Computed values

We ran r²SCAN on 41.8Al2O3-58.2SiO2 glass (mol%) (remark: a learned potential made the glass) and found that its per-atom formation energy is -3.016 eV per atom. When Si0.56Al0.44O0.909N0.581 glass is calculated with r²SCAN (remark: a learned potential made the glass), the per-atom formation energy is -2.192 eV per atom.